{"compound": "TiTa3Fe4", "space_group": "P4/mmm", "method": "DFT (r2SCAN)", "D(EF) with spin-orbit interaction [per eV per atom]": 0.56, "cohesive energy including spin-orbit coupling [eV atom⁻¹]": 5.80}
{"compound": "CaScPt2Ga", "space_group": "I-4m2", "method": "DFT (r2SCAN)", "D(EF) with spin-orbit interaction [per eV per atom]": 0.44}
{"compound": "AgTeSe4", "space_group": "P2/c", "method": "r2SCAN+rVV10", "D(EF) with spin-orbit interaction [per eV per atom]": 0.36}
{"compound": "CaNiAu", "space_group": "Imma", "method": "DFT (r2SCAN)", "D(EF) with spin-orbit interaction [per eV per atom]": 0.38}